DFT results

An O atom (of a hydroxyl; neighbours Zn at 1.99 Å (which has 4 O), In at 2.16 Å (6 O), Ga at 2.30 Å (5 O); H at 0.973 Å; 0.97 Å from the defect) at interstitial H (charge +1; as a hydroxyl; nearest metals Zn at 2.5 Å, In at 2.7 Å, Ga at 2.8 Å, Ga at 3.0 Å and In at 3.1 Å) in amorphous 3:1:2 indium-gallium-zinc oxide was studied in HSE06 ΔSCF on r2SCAN geometries (remark: a learned potential made the glass; the structure isn't a minimum in HSE06; without the cell's charged background, about 0.2 eV higher per unit of positive charge), where its core-level O 1s binding-energy shift (relative to its element's mean in the defect-free film) equals 1.80 eV.